First-principles data

MgBaO2 in #152 was studied in r²SCAN, where its work of adhesion to Ag(111) by r2SCAN equals 0.65 J/m², its energy of the interface with Ag(111) by r2SCAN equals 1.34 J/m² and its wetting ratio with Ag(111) by r2SCAN equals 0.36.
the Ru2Si–CdSe(10-10) interface was studied in r2SCAN with HSE06 band edges (remark: this method failed a lab check: a barrier's change between two contacts on one III–V crystal; this method failed a lab check: a barrier's change between two nitrides or other such compounds on Si or Ge), where its electron barrier equals 0.134 eV and its hole barrier equals 1.28 eV.
the Te(10-10) [P3121]/GaN(100) [F-43m] interface was studied in r2SCAN+rVV10, where its work of separation equals 2.02 J/m², its shortest distance across equals 1.95 Å and its interface dipole equals -2.72 eV.
Within r2SCAN+rVV10, Fm-3m VN(100) on P4/mmm Ba2Nb5O9(001) is found to have a work of separation of 2.27 J/m², a shortest distance across of 2.14 Å and a contact potential of 0.626 eV.
Within r2SCAN+rVV10, the Au(110) [Fm-3m]/PrNbO4(010) [C2/c] interface, fit 3 (remark: this method failed a lab check: work of separation) is found to have a work of separation of 0.707 J/m².
amorphous Si0.6Zn0.4O1.6 on GaN was studied in r2SCAN with hybrid band edges (remark: a learned potential made the glass; this method failed a lab check: barrier for electrons), where its electron barrier equals 2.30 eV.
KNbO3/PbZr0.75Sn0.25O3 on KNbO3(001) was studied in a dielectric-dependent hybrid + SOC (remark: this method failed a lab check: barrier for electrons), where its electron barrier from the first layer into the second equals 0.781 eV.
LiB3O5(100) [Pna21]/CdS(110) [F-43m] was studied in r2SCAN+rVV10 with HSE06 band edges, where its valence offset (film less substrate) equals -4.49 eV and its conduction offset (film less substrate) equals 1.82 eV.
Within r2SCAN+rVV10, P63/mmc Ti2AlN(0001) on Fddd TiSi2(111) is found to have a work of separation of 4.01 J/m², a shortest distance across of 2.36 Å and a contact potential of 0.298 eV.
an Ag(111) [Fm-3m] contact to MgSiN2(100) [Pna21], fit 2 was studied in r2SCAN+rVV10 with HSE06 band edges (remark: this method failed a lab check: a barrier's change between two metals on one substrate), where its electron barrier equals 3.46 eV and its hole barrier equals 2.13 eV.
Within r2SCAN+rVV10, the NiSb2(010) [Pnnm]/ScSe(100) [Fm-3m] interface is found to have a work of separation of 1.19 J/m², a shortest distance across of 2.87 Å and a contact potential of 1.65 eV.
the K(110) [Im-3m]/GaP(110) [F-43m] interface was studied in r2SCAN+rVV10, where its shortest distance across equals 3.12 Å and its interface dipole equals -2.64 eV.
Within r2SCAN+rVV10 with HSE06 band edges, a TaN(10-10) [P-62m] contact to InGaZnO4(11-20) [R3m] (remark: this method failed a lab check: a barrier's change between two metals on one substrate) is found to have an electron barrier of -0.115 eV and a hole barrier of 3.10 eV.
Within r2SCAN+rVV10, K(110) in contact with CeO2(111) is found to have a spacing of 1.64 Å.
Al6TiLi in #225 was studied in r²SCAN, where its density equals 2.88 g/cm³, its energy above competing phases equals 34 meV/atom, its cohesive energy equals 3.72 eV/atom and its states at Fermi level equals 0.28 per eV per atom.
the Y2C(0001) [R-3m]/Se(10-10) [P3121] interface was studied in r2SCAN+rVV10 (remark: this method failed a lab check: work of separation), where its work of separation equals 3.36 J/m².
the Ti3Ge(100) [I-4]/Ni3Sn4(100) [C2/m] interface was studied in r2SCAN+rVV10, where its work of separation equals 3.32 J/m², its shortest distance across equals 2.22 Å and its contact potential equals -0.939 eV.
the Ti2N(110) [P42/mnm]/ZnAl2S4(111) [Fd-3m] interface was studied in r2SCAN+rVV10 (remark: this method failed a lab check: work of separation), where its work of separation equals 2.83 J/m².
Within r2SCAN+rVV10, the W(100) [Pm-3n]/HfO2(001) [P42/nmc] interface (remark: this method failed a lab check: work of separation) is found to have a work of separation of 2.74 J/m².
ThO2(110) [Fm-3m]/ZnSiAs2(110) [I-42d] was studied in r2SCAN+rVV10 with HSE06 band edges, where its valence offset (film less substrate) equals -3.60 eV and its conduction offset (film less substrate) equals 0.738 eV.
Within r2SCAN+rVV10 with HSE06 band edges, P-6m2 MoP(0001) on Cmcm InPO4(112), fit 2 (remark: this method failed a lab check: a barrier's change between two metals on one substrate) is found to have an electron barrier of 1.22 eV and a hole barrier of 3.31 eV.
β-Al1.25Ga0.75O3/β-Al0.25Ga1.75O3 on β-Al1.25Ga0.75O3(001) was studied in a dielectric-dependent hybrid + SOC (remark: this method failed a lab check: barrier for holes), where its hole barrier from the first layer into the second equals -0.173 eV.
Zn4Se3S in #215 was studied in an estimate of the branch point (r2SCAN), where its height of the branch point above the valence-band top equals 1.32 eV.
Within r2SCAN+rVV10, P-421c Pd4Se(110) on Fddd TiSi2(111) is found to have a work of separation of 3.91 J/m², a shortest distance across of 2.32 Å and a contact potential of 0.361 eV.
the Sc2C(01-11) [P-3m1]/ZnCl2(010) [Pna21] interface was studied in r2SCAN+rVV10 (remark: this method failed a lab check: work of separation), where its work of separation equals 1.87 J/m².
Within r2SCAN+rVV10, the ZrGe2(021) [Cmcm]/HfGe2(021) [Cmcm] interface is found to have a work of separation of 2.70 J/m², a shortest distance across of 2.55 Å and a contact potential of 0.000284 eV.
Fm-3m Au(111) on I-42d CuAlSe2(101), fit 3 was studied in r2SCAN+rVV10, where its shortest distance across equals 2.50 Å and its interface dipole equals 0.422 eV.
Tl(0001) on MgF2(110) (rutile structure) was studied in r2SCAN+rVV10 with HSE06 band edges, where its electron barrier equals 2.08 eV.
Within r2SCAN+rVV10 with HSE06 band edges, Im-3m W(110) on I4/mmm Ba2ZnN2(110) (remark: this method failed a lab check: a barrier's change between two metals on one substrate) is found to have an electron barrier of -0.185 eV and a hole barrier of 1.37 eV.
Within r2SCAN+rVV10 with HSE06 band edges, SrZrO3(100) [Pm-3m]/RbF(100) [Fm-3m] is found to have a valence offset (film less substrate) of 3.34 eV and a conduction offset (film less substrate) of 0.450 eV.
a Pt(110) [Fm-3m] contact to In2Ge2O7(110) [C2/m] was studied in r2SCAN+rVV10 with HSE06 band edges (remark: this method failed a lab check: a barrier's change between two metals on one substrate), where its electron barrier equals 0.590 eV and its hole barrier equals 3.29 eV.
PbS(110) [Fm-3m]/CuAlSe2(101) [I-42d] was studied in r2SCAN+rVV10 with HSE06 band edges, where its valence offset (film less substrate) equals 0.146 eV and its conduction offset (film less substrate) equals -1.72 eV.